Relaxed structures from a DFT study of Ge on La's site next to a vacancy of La in La2O3 (P-3m1)

They can include metastable forms, forms that only their symmetry keeps from distorting, and reference structures, such as a clean host or a free molecule. Many lattices were held, and may come from another functional. Learned potentials proposed many of the starting structures, and made any amorphous part.

A supercell with the defect (1 Ge, 46 La and 72 O atoms, charge -1, net moment 1 μB), relaxed in HSE06:
119
Lattice="0 13.6321 0 11.8057 -6.816 0 0 -6.816 -12.254" pbc="T T T"
O 7.855 -6.788 -12.248
O 9.88 -3.451 -12.239
O 4.311 -6.922 -12.15
O 2.08 -3.221 -12.109
O 11.523 -0.293 -12.07
La 11.798 -11.426 -10.852
La 9.873 -7.961 -10.755
La 3.965 -4.65 -10.794
La 5.87 -1.133 -10.754
La 7.906 2.239 -10.762
La 3.964 2.313 -10.752
La 1.894 5.67 -10.759
La 5.929 -7.954 -10.725
La 7.89 -4.591 -10.701
La 11.751 -4.522 -10.698
La 9.817 -1.151 -10.695
La 1.938 -1.033 -10.733
O 1.972 -5.702 -10.181
O 0.018 -2.303 -10.156
O 3.89 -2.32 -10.198
O 7.943 -9.141 -10.136
O 7.783 -2.327 -10.115
O 5.917 1.144 -10.147
O 1.952 1.219 -10.117
O 9.836 1.159 -10.069
O 3.908 4.545 -10.101
O 5.936 -5.663 -10.03
O 9.854 -5.693 -10.046
O 11.792 -2.332 -9.971
O 0.023 -4.602 -8.366
O 1.992 -1.071 -8.368
O 5.817 -1.111 -8.366
O 3.95 2.254 -8.355
O 9.829 -7.953 -8.349
O 5.981 -7.946 -8.279
O 3.925 -4.578 -8.35
O 7.877 -4.581 -8.275
O 9.812 -1.114 -8.253
O 7.873 2.263 -8.307
O 1.923 5.707 -8.334
O 11.791 -4.558 -8.21
La 0.006 -2.294 -7.697
La 3.908 -2.315 -7.714
La 5.907 1.138 -7.672
La 7.915 4.53 -7.658
La 3.926 4.574 -7.679
La 1.952 7.935 -7.671
La 5.896 -5.685 -7.624
La 9.844 -5.701 -7.559
La 7.834 -2.289 -7.629
La 11.786 -2.277 -7.56
La 1.974 1.18 -7.632
La 9.877 1.159 -7.646
O 1.98 -3.37 -6.167
O 5.735 -3.299 -6.152
O 9.519 -3.238 -6.198
O 0.006 -0.388 -6.225
O 9.908 3.367 -6.162
O 2.296 3.587 -6.238
O 0.03 6.822 -6.152
O 7.959 -6.816 -6.1
O 7.674 0.032 -6.077
O 3.833 0.094 -6.114
O 5.888 3.373 -6.107
O 3.997 6.805 -6.136
La 1.886 -1.062 -4.731
La 3.878 2.332 -4.729
La 9.902 -7.917 -4.584
La 3.939 -4.47 -4.587
La 8.009 -4.547 -4.555
La 9.837 -1.202 -4.595
La 5.861 -1.109 -4.601
La 7.811 2.247 -4.594
La 11.799 2.277 -4.58
La 1.966 5.633 -4.593
La 5.926 5.706 -4.603
O 9.822 1.123 -3.972
O 1.905 1.205 -3.987
O 7.874 4.534 -3.967
O 1.986 7.957 -3.957
O 5.924 7.999 -3.963
O 7.827 -2.267 -3.9
O 3.807 -2.186 -3.883
O 5.784 1.201 -3.885
O 3.993 4.505 -3.853
O 0 4.706 -3.875
O 9.787 -5.756 -3.817
O 0.106 11.369 -3.837
O 5.899 -1.132 -2.205
Ge 1.959 1.201 -2.22
O 7.853 2.257 -2.168
O 11.801 2.262 -2.156
O 9.838 5.617 -2.16
O 5.926 5.714 -2.159
O 3.936 9.151 -2.151
O 7.909 -4.542 -2.095
O 9.817 -1.152 -2.124
O 2.004 5.682 -2.132
O 1.966 -0.565 -1.952
O 3.503 2.073 -1.979
La 0 4.553 -1.599
La 9.903 -5.736 -1.523
La 7.845 -2.271 -1.506
La 3.927 -2.157 -1.473
La 5.844 1.114 -1.482
La 9.825 1.138 -1.529
O 0.617 2.075 -1.479
La 7.875 4.533 -1.53
La 3.975 4.572 -1.494
La 1.977 7.972 -1.54
La 5.914 7.998 -1.531
La 0 11.401 -1.445
O 9.954 -3.497 -0.089
O 5.79 3.34 -0.139
O 1.942 10.393 -0.091
O 5.861 -3.365 -0.034
O 0.01 6.791 -0.01
O 3.931 6.813 -0.03
O 7.916 6.811 -0.015
